{"compound": "Y–O bond scission in Y(OH)F(H2O)-OY(OH)2(H2O), a molecular model of Y2O3, via acidic hydrolysis with H3O⁺ in water", "system": "hydrolysis reaction, 3 additional explicit waters, etchant concentration 1 mol/L", "method": "ωB97M-V/C-PCM//B3LYP-D4", "remark": "this method missed its lab check; includes the metal's uptake of water; the metal may hold too few waters; forms with a further bridge, which can be much lower, were left out", "Gibbs free energy of association of the separated reactants into the reactant complex at 25 °C [kJ/mol]": -196.4, "free energy change from the separate reactants to the Y-O bond-breaking transition state at 25 °C [kJ/mol]": -131.0, "ΔGPC relative to isolated reactants (T = 25 °C) [kJ/mol]": -141.5}
{"compound": "zincblende AlAs", "system": "Be–Te complex (Be_Al–Te_As), charge 0, C3v symmetry, atom: the defect's Be, with 3 As and 1 Te as neighbours", "method": "r2SCAN", "largest wavenumber from the one-atom partial Hessian (rest of the lattice frozen) [cm^-1]": 476, "Einstein wavenumber along the intermediate principal axis (all other atoms fixed) [cm^-1]": 476, "Einstein wavenumber along the softest principal axis (all other atoms fixed) [cm^-1]": 366}
{"compound": "bare anatase TiO2(101)", "system": "Cl atom (in Cl3Si; bonded to Si, and to Ti of the surface; one of 2 alike) of reacted SiCl4 (split into Cl3Si (on O and Ti) and Cl (on Ti)), coverage 0.86 per nm²", "method": "r²SCAN ΔSCF on r²SCAN+rVV10 geometries", "remark": "its lab check passed, but had no case like this; other products may be lower", "BE(Cl 2p3/2) relative to E_vac of the surface prior to adsorption (single-line experimental calibration) [eV]": 205.62}
{"compound": "CuBe", "space_group": "Pm-3m", "system": "fully relaxed (110)[1-11] shear deformation", "method": "RPBE", "remark": "the same calculation in r2SCAN missed its lab check", "ideal shear strength (ISS) taken as the first peak in true stress [GPa]": 5.06}
{"compound": "otherwise unpassivated InP(110) surface", "system": "reaction Cl* → Cl(g) (desorption of a radical) at a surface In atom, adjacent to a bare phosphorus site, in-plane cell area 1.47 nm²", "method": "RPBE//r²SCAN+rVV10", "remark": "not checked against measurements", "E_desorption [eV]": 2.06}
{"compound": "α-cristobalite SiO2(101) slab bearing 4.9 single silanols (≡Si-OH) per square nanometer of surface", "system": "band of the Si-O stretch of OH bonded to Si (mixed with the bend of OH bonded to Si; motion of the slab's own bonds; 6 modes per cell) at the reacting site before the step O-H* + Mo(NMe2)4 → O-Mo(NMe2)3* + HNMe2, computational cell 1.6 nm² in area", "method": "rev-vdW-DF2", "remark": "such values missed their lab check in r2SCAN+rVV10", "intensity-weighted mean harmonic frequency [cm^-1]": 894}
{"compound": "antiparallel bilayer of Sb2Te3 with its upper layer shifted 1/6 of the cell's long diagonal from AbCaB BaCbA stacking", "system": "sites lettered from the bottom, anions in capitals, AbCaB CbAcB is at 1/3", "method": "r²SCAN+rVV10", "remark": "not checked against measurements", "energy relative to AbCaB CbAcB stacking [meV per unit cell]": 85.71, "interlayer spacing d (between the facing atomic planes) [Å]": 3.611, "electrostatic potential step Δφ across the slab (vacuum above minus below) [mV]": 9.1}
{"compound": "(0001)-oriented α-Al2O3 with its surface hydroxylated to 15.3 bridging OH per nm²", "system": "Ga atom (in C2H5Ga; bonded to C, and to 3 O of the surface) of the adsorbed product of the step O-H* + O-GaEt2* → (O)2GaEt* + C2H6 (earlier: GaEt3 binds at O-H and loses Et as C2H6), surface concentration Γ = 0.73 nm⁻²", "method": "r²SCAN ΔSCF on r²SCAN+rVV10 geometries", "remark": "its lab check passed, but had no case like this; its calibration, in a metal, may not carry over; the product may have lower forms", "BE(Ga 2p3/2) relative to E_vac of the surface prior to adsorption (single-line experimental calibration) [eV]": 1120.99}
{"compound": "the aqueous cleavage of the Si-H bond of SiH-H on an edge of a ten-atom cage cut from silicon and capped with H, as on a (100) face (a cluster model of silicon) by OH⁻ with N(CH3)4⁺", "system": "3 further explicit waters, etchant at 1 mol/L, its parts already together, associative path", "method": "LC-ωPBE-D3(BJ)/SMD//B3LYP-D4", "remark": "this method missed its lab check; in ωB97M-V/SMD it lies below a neighboring minimum, so is no barrier from that side", "relative Gibbs energy of the third transition state (hydrogen transfer, 25 °C, separated reactants = 0) [kJ/mol]": 47.8}
{"compound": "Ni2Al3", "space_group": "P-3m1", "system": "Al-site Rh, energetically preferred site among the inequivalent ones", "method": "r2SCAN", "remark": "not checked against measurements", "heat of solution of rhodium (references: bulk Rh and bulk Al) [eV]": 1.27}
{"compound": "wet chemical oxidation of the Ga-P bond in GaP (cluster model Ga(OH)2(H2O)-PH2) by aqueous H2O2", "system": "3 more waters included explicitly, 1 mol dm⁻³ etchant, oxidation proceeds stepwise", "method": "r²SCAN-D4/SMD//B3LYP-D4", "remark": "this method missed its lab check; the metal has fewer neighbors than in many solids, so may react far more easily than its film; the metal may hold too few waters; ωB97M-V's barriers on metals are below measured ones", "log10(k_Eyring/s⁻¹) per bond at 25 °C with 1 mol/L etchant": 1.7}
{"compound": "Al2O3 on SiO2/Si(001)", "system": "O atom (bonded to 2 Si at 1.62 to 1.68 Å with an angle of 132°; 3.5 Å from the defect's centre; 0.8 Å into the amorphous SiO2 from the Si/SiO2 interface at the channel's upper face) at a Si dangling bond (backed by three Si) (charge -1; 0.2 Å into the Si from the Si/SiO2 interface at the channel's upper face) in a stack", "method": "r²SCAN ΔSCF on HSE06 geometries", "remark": "atoms' shifts narrowly missed their lab check; one small model of the interface", "O 1s XPS chemical shift from the mean line inside the amorphous SiO2 on the top face of the channel in the defect-free stack [eV]": -1.66}
{"compound": "Si2Cl6* → SiCl2SiCl3* + Cl* on the Si-terminated tetragonal MoSi2(112) surface with 2.4 (CH3)3CN/nm² preadsorbed", "system": "slab area 1.65 × 10⁻¹⁴ cm² per cell", "method": "rev-vdW-DF2", "remark": "this method missed its lab check on clean surfaces' barriers; the barrier may be too low, as DFT didn't follow the whole path", "activation barrier relative to the adsorbed reactant [eV]": 0.62, "Ea,app (from the gas-phase reactant) [eV]": 0.10}
{"compound": "acetylacetone (enol) adsorbed on GaN(0001), with H on three in four of the top Ga atoms", "system": "intact molecule, surface coverage 0.95 nm^-2", "method": "rev-vdW-DF2//r²SCAN+rVV10", "remark": "not checked against measurements; the slab has an unscreened polarization field; at best metastable, as a reacted form is lower in r2SCAN+rVV10; a bond of the surface opens", "adsorption energy (negative if bound) [eV]": -1.42}
{"compound": "monoclinic ZrO2", "system": "Ga–Nb complex (Ga_Zr–Nb_Zr), charge -1, spin 1/2, about C1 symmetry, nucleus: O with 1 Nb at 2.00 Å and 2 Zr at 2.10 to 2.14 Å, 2.0 Å from the atom with the most spin", "method": "r²SCAN on HSE06 geometries", "remark": "the sign means little, as η is near 1", "CQ(¹⁷O) [MHz]": -1.30}
{"compound": "gaseous RhCp2", "system": "name: bis(cyclopentadienyl)rhodium", "method": "G0W0@ωB97X-D3(BJ)//ωB97X-D3(BJ)", "remark": "not checked against measurements", "binding energy of the occupied level numbered 13 from the HOMO, degenerate sets counted once [eV]": 13.6, "binding energy of the occupied level numbered 14 from the HOMO, degenerate sets counted once [eV]": 13.7, "binding energy of the occupied level numbered 15 from the HOMO, degenerate sets counted once [eV]": 13.9, "binding energy of the occupied level numbered 16 from the HOMO, degenerate sets counted once [eV]": 17.4, "binding energy of the occupied level numbered 17 from the HOMO, degenerate sets counted once [eV]": 17.8, "binding energy of the occupied level numbered 18 from the HOMO, degenerate sets counted once [eV]": 22.3}
{"compound": "clean (100) surface of germanium with p(2×2) ordering of buckled dimers", "system": "C atom (in C2H5; bonded to 2 H and C, and to Ge of the surface; one of 2 alike) of the adsorbed product of the step ZnEt* → Zn* + Et* (earlier: ZnEt2 dissociates at its bond to Et), surface concentration Γ = 0.78 nm⁻²", "method": "r²SCAN on r²SCAN+rVV10 geometries", "remark": "the product may have lower forms", "C Bader charge (ground state) [e]": -0.31, "Q_Bader of C (final state, incl. core-hole charge) [e]": -1.16, "Bader electrons gained by the adsorbate upon core-hole creation (overestimates the charge transfer)": 0.46, "initial-state C 1s CLS range over like atoms (max − min) [eV]": 0.12}
{"compound": "amorphous indium-zinc oxide (1:1 In:Zn)", "system": "O atom (bonded to 2 In and 2 Zn; 3.53 Å from the defect) at an O vacancy (charge +2; the missing O was bonded to 3 In and 1 Zn; nearest metals Zn at 1.8 Å, In at 2.5 Å, In at 2.7 Å, In at 2.7 Å and Zn at 3.0 Å)", "method": "LAK on r²SCAN geometries", "remark": "such values missed their lab check; a learned potential made the glass; includes a lasting rearrangement of the glass", "electric quadrupole coupling constant C_Q of the O-17 nucleus [MHz]": 2.89}
{"compound": "amorphous gallium-zinc oxide (5:1 Ga:Zn)", "system": "O atom (bonded to 2 Ga and 2 Zn; 2.69 Å from the defect) at an O vacancy holding one H (charge +1; as H on metal; the missing O was bonded to 3 Ga; nearest metals Ga at 1.9 Å, Ga at 2.0 Å, Ga at 2.3 Å, Ga at 3.4 Å and Ga at 3.4 Å)", "method": "r2SCAN", "remark": "not checked against measurements; a learned potential made the glass; without the cell's charged background, about 0.2 eV higher per unit of positive charge; with the core hole its sign may differ", "initial-state O 1s core-level binding energy shift relative to the O average in the defect-free film [eV]": 0.52, "O 1s binding energy shift without final-state effects, relative to the same atom in the absence of the defect [eV]": 0.39}
{"compound": "the third transition state in the aqueous cleavage of the Si-N bond of Si(NH2)(OH)2-N(SiH3)2 (a cluster model of silicon nitride) by OH⁻ with N(CH3)4⁺", "system": "3 further explicit waters, etchant at 1 mol/L, its parts already together, associative path; at this point: H transfer", "method": "ωB97M-V/SMD//B3LYP-D4", "WBI of the Si–N bond to the leaving group": 0.58, "IAO partial charge of the central Si [e]": 1.78, "IAO atomic charge on the departing N atom [e]": -1.32}
{"compound": "NH2- and NH-covered beta-phase Si3N4(10-10) (4.5 and 4.5 per nm², respectively)", "system": "C atom (bonded to 3 H and In; C-In 2.21 Å; one of 2 alike) of intact adsorbed InMe3, surface concentration Γ = 0.76 nm⁻²", "method": "PBEsol ΔSCF on r²SCAN+rVV10 geometries", "remark": "not checked against measurements", "C 1s core-electron binding energy shift (ΔCEBE) from C attached to 3 H and one In in gaseous Me3In [eV]": -1.74}
{"compound": "hexagonal La2O3, clean (0001) surface", "system": "ordered monolayer of the amine C10H6F17N (R-NH2 → RNH2*, R = 1H,1H,2H,2H-perfluorodecyl), 2-molecule cell, 3.74 molecules/nm²", "method": "rev-vdW-DF2", "number of tail bonds in the gauche conformation [per cell]": 0, "mean count of surface attachment bonds [per molecule]": 1, "average adsorbate–substrate bond length d(N–La) [Å]": 2.75}
{"compound": "TiSi2", "space_group": "Fddd", "system": "free-standing 1.24 nm thick (111) film, with a the shortest axis and c the longest, 20 atomic layers, both faces Si-terminated and cut 0.28 Å above the next Si layer, with 4.4 O atoms/nm² adsorbed in an ordered layer on the top face", "method": "PBEsol on rescaled r²SCAN geometries", "remark": "not checked against measurements; partly reconstructed from the ideal cut; for the clean film: partly reconstructed from the ideal cut", "energy of adsorption per oxygen atom from 1/2 O2, negative when bound, neglecting zero-point vibrations [eV]": -3.85}
{"compound": "PtAl2", "space_group": "Fm-3m", "system": "fluorite-type structure, in shear on (111) along [1-10], other stresses relaxed", "method": "RPBE", "τ_true at shear strain γ = 1.4% [GPa]": 0.47, "τ_true at shear strain γ = 3.5% [GPa]": 1.15, "τ_true at shear strain γ = 7% [GPa]": 2.13, "τ_true at shear strain γ = 8.8% [GPa]": 2.44}